{"compound": "baddeleyite-type HfO₂", "system": "Sr–C defect pair (Sr_Hf–C_O), minimum-energy configuration at every charge state", "method": "DFT-HSE06", "remark": "the pair may not be bound; its two charges lie on unlike sites or axes; not checked against measurements", "(2−/3−) level relative to the valence band maximum [eV]": 3.97, "d(ET − EV)/dp, -2/-3 level [meV/GPa]": 18, "pressure derivative of the (-2/-3) level depth below the conduction-band minimum [meV/GPa]": -18}